W₂Ir₉Pd (#123), Ni substitutional on Pd, 1 out of 4; PBEsol; energy of substitution -0.09 eV
YIrSn (Pnma), Cu substituting for Ir, 1 in 8; r²SCAN; energy of substitution 0.94 eV
Pt2Si (I4/mmm), Pb substituting for Pt, 1 in 16; mBEEF (remark: doubtful: it includes the strain energy of another functional's geometry); energy of substitution 4.49 eV
CuIn2AsS2 (I-4m2), Se substituting for S, 1 in 10; PBEsol; energy of substitution 0.16 eV
gamma-Nb₄N₃, Mg substitutional on Nb (4-fold site), 1 out of 20; r²SCAN; energy of substitution 1.04 eV
SnGe₆Si₉ (#6), P substitutional on Si (site 1 of 9), 1 out of 18; WC (remark: doubtful: it includes the strain energy of another functional's geometry); energy of substitution 0.22 eV
Ca₂SnSe₄ (#55), Sb substitutional on Se (next to 4 Ca and 1 Sn), 1 out of 16; LDA (remark: doubtful: it includes the strain energy of another functional's geometry); energy of substitution 2.86 eV
RuRh₄Al₅ (#123), Ag substitutional on Ru, 1 out of 4; SOGGA11 (remark: doubtful: it includes the strain energy of another functional's geometry); energy of substitution 1.53 eV
SnGe₃ (#187), Ga substitutional on Ge (site 4 of 6), 1 out of 36; SevenNet-0 (machine-learned potential); energy of substitution 0.04 eV
MgZr₄Se₈ (#12), I substitutional on Se (site 1 of 3), 1 out of 16; r²SCAN; energy of substitution 0.91 eV
Mg₂Ni₃As (#194), Ag substitutional on Mg, 1 out of 12; PBEsol; energy of substitution 0.86 eV
HfV2B6 (P-31m), Ga substituting for B, 1 in 18; MACE-MPA-0 (machine-learned potential); energy of substitution 3.73 eV
Ac2PH2Br (P-3m1), Se substituting for Br, 1 in 4; PBEsol; energy of substitution 1.19 eV
Nb₅Si₃ (#69), Bi substitutional on Nb (4-fold site), 1 out of 20; mBEEF (remark: doubtful: it includes the strain energy of another functional's geometry); energy of substitution 5.57 eV
4H-SnS₂, I substitutional on S (site 2 of 2), 1 out of 16; r2SCAN+D3(BJ)-ATM; energy of substitution 0.71 eV
BaSr₂O (#227), K substitutional on Sr, 1 out of 16; MACE-MPA-0 (machine-learned potential); energy of substitution 1.08 eV
In₇GaP₆As₂ (#156), Pb substitutional on In (site 7 of 7), 1 out of 21; PET-OMat-S (machine-learned potential); energy of substitution 1.28 eV
Sr₂IrPt₃Ga₄ (#21), Sn substitutional on Ga (site 3 of 3), 1 out of 12; PBEsol; energy of substitution 0.42 eV
cubic BP, Br substitutional on P, 1 out of 27; SevenNet-l3i5 (machine-learned potential); energy of substitution 2.16 eV
Al₄As₃Sb (#8), Ga substitutional on Al (site 3 of 6), 1 out of 24; MACE-MPA-0+D3(BJ) (machine-learned potential); energy of substitution 0.20 eV
CuPN₂ (#122), Fe substitutional on Cu, 1 out of 8; r²SCAN; energy of substitution 0.81 eV
Mo6BiSe8 (R-3), Ti substituting for Mo, 1 in 12; PET-MAD-S 1.6 (machine-learned potential) (remark: doubtful: the cells may differ in a second way, such as a distortion that only some of them made, so their differences needn't come from the stated change); energy of substitution -1.21 eV
B2 RuAl (#221), Pd substitutional on Ru, 1 out of 16; r2SCAN+rVV10; energy of substitution -1.00 eV
güggenite (MgCu₂O₃), Al substitutional on Mg, 1 out of 8; HSE06 (remark: doubtful: the cells may differ in a second way, such as a distortion that only some of them made, so their differences needn't come from the stated change); energy of substitution -1.53 eV